| crystal | space group | case | theory | remark | surface energy γ [J/m^2] |
|---|---|---|---|---|---|
| (11-20) LaNiCuGa surface | R3m | 10.5 Å film | HSE06 | doubtful: it includes the strain energy of another functional's geometry | 1.25 |